{"compound": "KBeP3O9", "space_group": "P212121", "system": "at 300 K", "method": "r²SCAN", "median speed (heat carriers) [km/s]": 1.9}
{"compound": "AgP2O6", "space_group": "No. 63", "system": "600 K", "method": "r²SCAN", "median speed (heat carriers along the worst direction) [km/s]": 2.1, "median lifetime (heat carriers along the worst direction) [ps]": 1.3}
{"compound": "dicopper sulfate (Cu2SO4)", "space_group": "No. 15", "system": "300 K", "method": "r²SCAN", "median speed (heat carriers along the worst direction) [km/s]": 1.0}
{"compound": "RbLi2Ga2(BO3)3", "space_group": "No. 13", "system": "300 K", "method": "r²SCAN", "median speed (heat carriers along the best direction) [km/s]": 1.7}
{"compound": "Zn4B6O13", "space_group": "No. 217", "system": "600 K", "method": "r²SCAN", "median speed (heat carriers) [km/s]": 4.3}
{"compound": "mercury amide chloride (Hg(NH2)Cl)", "space_group": "No. 51", "system": "300 K", "method": "r²SCAN+rVV10", "median speed (heat carriers along the best direction) [km/s]": 2.3, "median lifetime (heat carriers along the best direction) [ps]": 3.7}
{"compound": "Na2Ni(SeO4)2·2H2O", "space_group": "No. 2", "system": "300 K", "method": "r²SCAN+U", "median speed (heat carriers along the best direction) [km/s]": 2.2, "median lifetime (heat carriers along the best direction) [ps]": 4.1}
{"compound": "ZrTa(PO4)3", "space_group": "R3c", "system": "at 300 K", "method": "r²SCAN", "median speed (heat carriers) [km/s]": 2.6}